Computed values

- (210)-oriented cubic MoTa2Ti surface (F-43m): DFT (r2SCAN) work function 4.00 eV
- (100)-oriented triclinic AuBr2S2Se4 surface (P-1): r²SCAN+rVV10 work function 5.35 eV
- (221)-oriented CsCl-type HgMn surface (Pm-3m): DFT (r2SCAN) work function 4.22 eV
- (101)-oriented monoclinic OsZr5 surface (C2/m): DFT (r2SCAN) work function 3.95 eV
- (20-1)-oriented monoclinic GeInSr2 surface (P21/m): r²SCAN+rVV10 work function 2.75 eV
- MnAl2Si (P63/mmc), (10-12) surface: DFT (r2SCAN) work function 4.23 eV
- (001)-oriented tetragonal In2Pd8Sb surface (P4/mmm): DFT (r2SCAN) work function 4.89 eV
- (130)-oriented orthorhombic IrOTi3 surface (Cmcm): DFT (r2SCAN) work function 4.05 eV
- MgIr2 (P63/mmc), (10-11) surface: DFT (PBEsol) work function 4.47 eV
- (10-10)-oriented hexagonal Ba3Ir surface (P63/mcm): DFT (r2SCAN) work function 2.33 eV
- MnNi2In4 (P4/mmm), (113) surface: DFT (r2SCAN) work function 4.29 eV
- (111)-oriented cubic Ge7Ru3 surface (Im-3m): DFT (PBEsol) work function 4.59 eV